Simulation summary

Task: estimate the PBEsol result for ZnCdC2N4 (#166) (2/2 SL).
Answer: strong-absorption onset (α = 10 μm⁻¹) 3.890 eV, optical reflectivity at a wavelength of 589 nm 16.92 %, 589 nm refractive index 2.397, Im(ñ) at 589 nm 0.000, 193 nm refractive index 2.048 and Im(ñ) at 193 nm 1.282